Simulation summary

wurtzite AlN with In on 8.33% of the cation sites, (0001) film at 0% biaxial strain, one quasi-random Al44In4N48 cell, single domain / r2SCAN+rVV10 (remark: this method missed its lab check) / d33,f along the film normal 3.88 pm/V
4H-SiC (P63mc), Mg on Si's site, 4H polytype, charge 0, spin 1, on the quasi-cubic site of Si, about Cs symmetry, nucleus: Si with 4 C at 1.86 to 1.90 Å, 1.86 Å from the atom with the most spin / r2SCAN on HSE06 geometries (remark: the isotropic part lacks core polarization) / isotropic hyperfine constant a(²⁹Si) 13.4 MHz / anisotropic part b of the silicon-29 hyperfine interaction (where A∥ = a + 2b) 0.12 MHz